Relaxed structures from a DFT study of RuCl2(CO)3 adsorbed on Al-terminated RuAl(100) precovered with 14.9 Al per nm²

They can include metastable forms and reference structures, such as a clean host or a free molecule. Learned potentials proposed many of the starting structures, and made any amorphous part.

A slab (Al96C3Cl2O3Ru55), relaxed in rev-vdW-DF2 with the first 72 atoms held:
159
Lattice="12.6974 0 0 0 12.6974 0 0 0 30" pbc="T T F"
Al 0 0 6
Al 4.233 0 6
Al 8.465 0 6
Al 2.116 2.116 6
Al 6.349 2.116 6
Al 10.581 2.116 6
Al 0 4.233 6
Al 4.233 4.233 6
Al 8.465 4.233 6
Al 2.116 6.349 6
Al 6.349 6.349 6
Al 10.581 6.349 6
Al 0 8.465 6
Al 4.233 8.465 6
Al 8.465 8.465 6
Al 2.116 10.581 6
Al 6.349 10.581 6
Al 10.581 10.581 6
Ru 2.116 0 7.496
Ru 6.349 0 7.496
Ru 10.581 0 7.496
Ru 0 2.116 7.496
Ru 4.233 2.116 7.496
Ru 8.465 2.116 7.496
Ru 2.116 4.233 7.496
Ru 6.349 4.233 7.496
Ru 10.581 4.233 7.496
Ru 0 6.349 7.496
Ru 4.233 6.349 7.496
Ru 8.465 6.349 7.496
Ru 2.116 8.465 7.496
Ru 6.349 8.465 7.496
Ru 10.581 8.465 7.496
Ru 0 10.581 7.496
Ru 4.233 10.581 7.496
Ru 8.465 10.581 7.496
Al 0 0 8.993
Al 4.233 0 8.993
Al 8.465 0 8.993
Al 2.116 2.116 8.993
Al 6.349 2.116 8.993
Al 10.581 2.116 8.993
Al 0 4.233 8.993
Al 4.233 4.233 8.993
Al 8.465 4.233 8.993
Al 2.116 6.349 8.993
Al 6.349 6.349 8.993
Al 10.581 6.349 8.993
Al 0 8.465 8.993
Al 4.233 8.465 8.993
Al 8.465 8.465 8.993
Al 2.116 10.581 8.993
Al 6.349 10.581 8.993
Al 10.581 10.581 8.993
Ru 2.116 0 10.489
Ru 6.349 0 10.489
Ru 10.581 0 10.489
Ru 0 2.116 10.489
Ru 4.233 2.116 10.489
Ru 8.465 2.116 10.489
Ru 2.116 4.233 10.489
Ru 6.349 4.233 10.489
Ru 10.581 4.233 10.489
Ru 0 6.349 10.489
Ru 4.233 6.349 10.489
Ru 8.465 6.349 10.489
Ru 2.116 8.465 10.489
Ru 6.349 8.465 10.489
Ru 10.581 8.465 10.489
Ru 0 10.581 10.489
Ru 4.233 10.581 10.489
Ru 8.465 10.581 10.489
Al 4.229 0.027 11.937
Al 6.339 2.096 11.932
Al 0.004 4.215 11.944
Al 8.473 4.225 11.928
Al 10.577 6.344 11.921
Al 0.013 8.489 11.941
Al 2.104 2.118 11.963
Al 10.585 2.105 11.957
Al 4.201 4.26 11.971
Al 2.151 6.349 11.969
Al 6.313 6.385 11.969
Al 4.259 8.425 11.989
Al 8.437 8.491 11.968
Al 2.097 10.581 11.952
Al 6.396 10.557 11.971
Al 10.589 10.602 11.975
Al 8.471 12.68 11.969
Al 12.688 12.693 11.978
Ru 6.335 4.258 13.404
Ru 8.461 6.353 13.44
Ru 12.675 6.355 13.435
Ru 4.263 10.599 13.392
Ru 2.103 0 13.529
Ru 4.212 2.123 13.514
Ru 8.444 2.126 13.498
Ru 2.122 4.228 13.539
Ru 10.553 4.245 13.492
Ru 2.139 8.474 13.53
Ru 10.556 8.464 13.452
Ru 6.332 12.695 13.533
Ru 12.691 2.111 13.554
Ru 0.023 10.583 13.586
Ru 8.49 10.569 13.596
Ru 10.593 12.693 13.576
Ru 4.246 6.365 13.748
Ru 6.385 8.418 13.66
Al 6.341 2.206 14.713
Al 12.665 4.27 14.732
Al 12.655 8.421 14.716
Al 8.434 0.031 14.77
Al 10.542 2.155 14.773
Al 8.426 4.256 14.782
Al 2.02 6.358 14.76
Al 10.559 6.357 14.765
Al 2.225 10.584 14.802
Al 6.32 10.596 14.828
Al 4.215 12.642 14.76
Al 0.018 0.007 14.913
Al 2.102 2.107 14.857
Al 4.276 4.162 14.871
Al 6.453 6.203 14.916
Al 8.572 8.405 14.931
Al 4.193 8.661 14.867
Al 10.624 10.533 14.872
Al 6.275 8.445 16.29
Al 6.325 0.314 16.536
Al 10.452 0.12 16.61
Al 4.285 2.004 16.573
Al 8.474 2.065 16.628
Al 10.636 4.24 16.607
Al 1.985 4.346 16.587
Al 4.139 6.297 16.556
Al 12.679 6.321 16.584
Al 1.853 8.421 16.624
Al 0.144 10.439 16.644
Al 8.504 10.766 16.574
Al 12.563 2.288 16.657
Al 2.243 12.604 16.698
Al 10.823 8.299 16.81
Al 6.569 3.946 16.996
Al 8.624 5.92 16.999
C 4.387 8.806 17.029
C 6.581 10.432 17.073
O 3.367 7.766 17.445
O 5.638 11.542 17.372
Al 3.952 10.729 17.543
Al 8.444 8.388 17.981
Al 12.659 0.031 18.184
Al 2.077 2.163 18.233
Al 4.159 4.143 18.196
Al 10.626 10.6 18.223
Al 6.29 6.37 18.252
Ru 6.094 9.017 18.623
Cl 3.948 10.483 19.736
C 7.27 9.629 19.961
Cl 5.359 7.043 20.179
O 7.888 10.087 20.833

A slab (Al96C3Cl2O3Ru55), relaxed in rev-vdW-DF2 with the first 72 atoms held:
159
Lattice="12.6974 0 0 0 12.6974 0 0 0 30" pbc="T T F"
Al 0 0 6
Al 4.233 0 6
Al 8.465 0 6
Al 2.116 2.116 6
Al 6.349 2.116 6
Al 10.581 2.116 6
Al 0 4.233 6
Al 4.233 4.233 6
Al 8.465 4.233 6
Al 2.116 6.349 6
Al 6.349 6.349 6
Al 10.581 6.349 6
Al 0 8.465 6
Al 4.233 8.465 6
Al 8.465 8.465 6
Al 2.116 10.581 6
Al 6.349 10.581 6
Al 10.581 10.581 6
Ru 2.116 0 7.496
Ru 6.349 0 7.496
Ru 10.581 0 7.496
Ru 0 2.116 7.496
Ru 4.233 2.116 7.496
Ru 8.465 2.116 7.496
Ru 2.116 4.233 7.496
Ru 6.349 4.233 7.496
Ru 10.581 4.233 7.496
Ru 0 6.349 7.496
Ru 4.233 6.349 7.496
Ru 8.465 6.349 7.496
Ru 2.116 8.465 7.496
Ru 6.349 8.465 7.496
Ru 10.581 8.465 7.496
Ru 0 10.581 7.496
Ru 4.233 10.581 7.496
Ru 8.465 10.581 7.496
Al 0 0 8.993
Al 4.233 0 8.993
Al 8.465 0 8.993
Al 2.116 2.116 8.993
Al 6.349 2.116 8.993
Al 10.581 2.116 8.993
Al 0 4.233 8.993
Al 4.233 4.233 8.993
Al 8.465 4.233 8.993
Al 2.116 6.349 8.993
Al 6.349 6.349 8.993
Al 10.581 6.349 8.993
Al 0 8.465 8.993
Al 4.233 8.465 8.993
Al 8.465 8.465 8.993
Al 2.116 10.581 8.993
Al 6.349 10.581 8.993
Al 10.581 10.581 8.993
Ru 2.116 0 10.489
Ru 6.349 0 10.489
Ru 10.581 0 10.489
Ru 0 2.116 10.489
Ru 4.233 2.116 10.489
Ru 8.465 2.116 10.489
Ru 2.116 4.233 10.489
Ru 6.349 4.233 10.489
Ru 10.581 4.233 10.489
Ru 0 6.349 10.489
Ru 4.233 6.349 10.489
Ru 8.465 6.349 10.489
Ru 2.116 8.465 10.489
Ru 6.349 8.465 10.489
Ru 10.581 8.465 10.489
Ru 0 10.581 10.489
Ru 4.233 10.581 10.489
Ru 8.465 10.581 10.489
Al 10.591 2.092 11.936
Al 0.024 4.217 11.937
Al 2.134 6.328 11.94
Al 10.565 6.371 11.945
Al 4.254 8.451 11.941
Al 12.68 8.483 11.948
Al 6.364 10.539 11.93
Al 8.507 12.683 11.932
Al 4.183 0.033 11.951
Al 2.123 2.103 11.989
Al 6.315 2.168 11.954
Al 4.248 4.222 11.992
Al 8.438 4.257 11.951
Al 6.358 6.342 11.993
Al 8.464 8.464 11.982
Al 2.091 10.603 11.953
Al 10.585 10.584 11.984
Al 0.005 12.686 11.993
Ru 6.345 0.003 13.338
Ru 8.458 2.111 13.434
Ru 10.599 4.233 13.423
Ru 2.123 8.446 13.437
Ru 4.238 10.586 13.433
Ru 12.687 2.111 13.52
Ru 2.126 4.223 13.539
Ru 0.018 6.335 13.452
Ru 4.241 6.346 13.533
Ru 2.119 -0.001 13.621
Ru 6.348 4.231 13.64
Ru 8.461 6.363 13.577
Ru 6.353 8.47 13.572
Ru 10.576 8.475 13.557
Ru 8.456 10.594 13.551
Ru 12.686 10.584 13.587
Ru 10.573 12.691 13.582
Ru 4.21 2.129 13.664
Al 10.537 2.166 14.746
Al 8.554 4.189 14.742
Al 10.638 6.306 14.745
Al 8.367 0.043 14.761
Al 6.409 2.002 14.782
Al 12.676 4.254 14.78
Al 2.101 6.367 14.789
Al 0.047 8.406 14.754
Al 4.19 8.502 14.758
Al 2.167 10.502 14.75
Al 6.307 10.672 14.755
Al 4.346 12.628 14.781
Al 12.676 0.021 14.914
Al 2.026 2.137 14.902
Al 4.206 4.299 14.917
Al 6.331 6.385 14.92
Al 8.468 8.495 14.898
Al 10.555 10.579 14.912
Al 4.301 2.017 16.479
Al 6.562 4.128 16.543
Al 10.412 0.161 16.612
Al 8.479 2.133 16.646
Al 8.624 6.236 16.576
Al 10.725 8.316 16.629
Al 6.206 8.641 16.61
Al 0.131 10.429 16.584
Al 2.24 12.481 16.575
Al 12.433 2.273 16.718
Al 10.582 4.268 16.673
Al 12.68 6.361 16.685
Al 2.104 8.469 16.684
Al 4.243 10.574 16.671
Al 8.264 10.775 16.681
Al 4.062 6.552 16.771
Al 6.297 0.096 16.887
Al 1.944 4.467 16.873
Al 2.049 2.014 17.988
Al 4.402 4.184 18.093
Al 6.418 6.403 18.099
Al 8.466 8.476 18.139
Al 10.577 10.586 18.126
Al 12.665 12.648 18.107
Cl 5.953 0.506 19.167
Cl 2.654 1.695 20.155
C 6.672 3.413 20.199
O 7.753 3.819 20.221
Ru 4.947 2.707 20.256
C 4.234 4.324 20.84
O 3.821 5.295 21.317
C 5.237 1.788 21.978
O 5.436 1.485 23.068

A slab (Al96C3Cl2O3Ru55), relaxed in rev-vdW-DF2 with the first 72 atoms held:
159
Lattice="12.6974 0 0 0 12.6974 0 0 0 30" pbc="T T F"
Al 0 0 6
Al 4.233 0 6
Al 8.465 0 6
Al 2.116 2.116 6
Al 6.349 2.116 6
Al 10.581 2.116 6
Al 0 4.233 6
Al 4.233 4.233 6
Al 8.465 4.233 6
Al 2.116 6.349 6
Al 6.349 6.349 6
Al 10.581 6.349 6
Al 0 8.465 6
Al 4.233 8.465 6
Al 8.465 8.465 6
Al 2.116 10.581 6
Al 6.349 10.581 6
Al 10.581 10.581 6
Ru 2.116 0 7.496
Ru 6.349 0 7.496
Ru 10.581 0 7.496
Ru 0 2.116 7.496
Ru 4.233 2.116 7.496
Ru 8.465 2.116 7.496
Ru 2.116 4.233 7.496
Ru 6.349 4.233 7.496
Ru 10.581 4.233 7.496
Ru 0 6.349 7.496
Ru 4.233 6.349 7.496
Ru 8.465 6.349 7.496
Ru 2.116 8.465 7.496
Ru 6.349 8.465 7.496
Ru 10.581 8.465 7.496
Ru 0 10.581 7.496
Ru 4.233 10.581 7.496
Ru 8.465 10.581 7.496
Al 0 0 8.993
Al 4.233 0 8.993
Al 8.465 0 8.993
Al 2.116 2.116 8.993
Al 6.349 2.116 8.993
Al 10.581 2.116 8.993
Al 0 4.233 8.993
Al 4.233 4.233 8.993
Al 8.465 4.233 8.993
Al 2.116 6.349 8.993
Al 6.349 6.349 8.993
Al 10.581 6.349 8.993
Al 0 8.465 8.993
Al 4.233 8.465 8.993
Al 8.465 8.465 8.993
Al 2.116 10.581 8.993
Al 6.349 10.581 8.993
Al 10.581 10.581 8.993
Ru 2.116 0 10.489
Ru 6.349 0 10.489
Ru 10.581 0 10.489
Ru 0 2.116 10.489
Ru 4.233 2.116 10.489
Ru 8.465 2.116 10.489
Ru 2.116 4.233 10.489
Ru 6.349 4.233 10.489
Ru 10.581 4.233 10.489
Ru 0 6.349 10.489
Ru 4.233 6.349 10.489
Ru 8.465 6.349 10.489
Ru 2.116 8.465 10.489
Ru 6.349 8.465 10.489
Ru 10.581 8.465 10.489
Ru 0 10.581 10.489
Ru 4.233 10.581 10.489
Ru 8.465 10.581 10.489
Al 6.327 2.128 11.929
Al 10.602 2.102 11.936
Al 0.018 4.21 11.929
Al 8.451 4.259 11.941
Al 2.148 6.317 11.927
Al 10.548 6.369 11.945
Al 12.66 8.506 11.935
Al 8.489 12.673 11.926
Al 0.028 0.001 12.002
Al 2.114 2.098 11.995
Al 4.232 4.231 11.967
Al 6.358 6.361 11.992
Al 8.453 8.444 11.991
Al 4.282 8.459 11.957
Al 6.338 10.541 11.954
Al 2.099 10.643 11.976
Al 10.596 10.581 11.97
Al 4.19 12.692 11.965
Ru 2.111 8.473 13.347
Ru 8.463 2.095 13.418
Ru 10.575 4.234 13.435
Ru 0.008 6.354 13.388
Ru 6.351 12.682 13.411
Ru 10.595 0.012 13.543
Ru 0.002 2.14 13.548
Ru 4.224 2.11 13.527
Ru 2.129 4.248 13.548
Ru 6.35 4.22 13.523
Ru 4.202 10.575 13.548
Ru 8.482 10.555 13.494
Ru 4.242 6.33 13.573
Ru 8.476 6.361 13.621
Ru 10.593 8.469 13.563
Ru 12.673 10.602 13.622
Ru 6.341 8.459 13.652
Ru 2.122 12.678 13.742
Al 8.425 0.004 14.727
Al 6.387 2.056 14.738
Al 8.49 4.151 14.731
Al 12.663 4.315 14.721
Al 2.059 6.449 14.745
Al 0.087 8.395 14.748
Al 10.536 2.158 14.759
Al 10.661 6.32 14.761
Al 4.107 8.474 14.776
Al 6.395 10.642 14.753
Al 4.343 12.688 14.786
Al 12.669 0.105 14.917
Al 2.113 2.19 14.9
Al 4.253 4.185 14.868
Al 6.362 6.295 14.892
Al 8.493 8.49 14.94
Al 2.077 10.408 14.877
Al 10.518 10.597 14.853
Al 4.152 6.387 16.484
Al 12.633 10.693 16.503
Al 2.295 0.01 16.595
Al 10.409 0.056 16.616
Al 4.387 1.942 16.646
Al 10.494 4.258 16.602
Al 1.988 4.43 16.598
Al 8.592 6.134 16.607
Al 12.689 6.327 16.613
Al 6.093 8.526 16.591
Al 4.481 10.572 16.604
Al 8.473 2.065 16.653
Al 6.537 4.021 16.653
Al 10.87 8.418 16.677
Al 8.475 10.722 16.71
Al 6.394 12.654 16.69
Al 12.508 2.584 16.76
Al 2.188 8.157 16.931
C 1.822 10.141 17.084
O 2.93 11.123 17.43
Al 0.083 0.364 18.007
Al 4.253 4.227 18.116
Al 8.305 8.337 18.062
Al 2.167 2.234 18.2
Al 6.293 6.264 18.172
Ru 0.472 9.681 18.757
C 12.057 11.335 18.756
Cl 1.871 7.472 19.075
Al 10.375 9.461 19.076
O 10.799 11.239 19.165
C 1.663 10.561 19.911
Cl 11.689 8.645 20.639
O 2.35 11.212 20.574
